Calculated properties

At the one-shot HSE06 on r²SCAN+rVV10 orbitals and geometries level, a freestanding (001)-oriented rutile TiO2 (P42/mnm) film 10 cation layers thick (2×2 slab, +3 O (as peroxide) per surface per 84 Å² cell) (remark: not checked against measurements; these methods wrongly put other TiO2 phases below rutile) shows a total energy referenced to the bulk P42/mnm rutile phase and isolated O2 molecules (T = 0 K) of 418.7 meV per cation.